DFT results

Crystal & Symmetry & Case & Method & Remark & Result \\
\hline
interstitial H in amorphous In-W oxide (In:W = 14:1) & - & - & HSE06 (relaxed in HSE06) & a learned potential made the glass; not checked against measurements; leaves out levels buried in the valence band; some of its traps are shallow in r2SCAN, and may ionise in a larger cell & standard deviation over sites of the filled Kohn-Sham defect level (charge -1, as a hydroxyl beside two trapped electrons) 0.26 eV \\
C & Fd-3m & Ir on C's site, charge +1, atom: C with 3 C at 1.51 Å and 1 Ir at 1.83 Å, 1.8 Å from the defect & HSE06 ΔSCF on r²SCAN geometries & such values missed their lab check; one k-point can split like atoms by about 0.3 eV & core-level C 1s binding-energy shift (relative to the perfect crystal) 0.45 eV \\
initially bare amorphous Al2O3, after adsorbing 9.9 HBr per nm² & - & 1.11 nm² cell & HSE06//r²SCAN+rVV10 & a rebuilt layer, which a real surface needn't reach; one patch of a glass that a learned potential made & highest occupied level of the slab's upper half (relative to vacuum) -8.16 eV; lowest unoccupied level of the slab's upper half (relative to vacuum) -3.39 eV \\
amorphous In-Zn oxide (In:Zn = 1:2) & - & O atom (bonded to 2 In and 2 Zn; 2.08 Å from the defect) at an O vacancy holding two H (charge +2; as one H on metal and a hydroxyl; the missing O was bonded to 1 In and 3 Zn; nearest metals Zn at 1.7 Å, In at 1.9 Å, Zn at 2.2 Å, Zn at 2.7 Å and In at 3.3 Å) & LAK on r²SCAN geometries & such values missed their lab check; a learned potential made the glass & quadrupole coupling C_Q of ¹⁷O 1.46 MHz \\